{"formula": "alpha-cristobalite SiO2 (101) surface carrying 4.9 × 10¹⁴ single silanols/cm²", "case": "band of the bend of OH bonded to Si (the highest in wavenumber of 3 such; one mode per cell) at the reacting site after the step Hf-O-H* + ZnEt2 → Hf-O-ZnEt* + C2H6 (earlier: HfCl4 binds at O-H and loses Cl as HCl, then H2O replaces the grafted group's Cl with OH, releasing HCl (three times)), cell covering 1.6 square nanometres", "xc": "r2SCAN+rVV10", "remark": "the product may have lower forms", "band composition (share of the assigned motion) [%]": 80}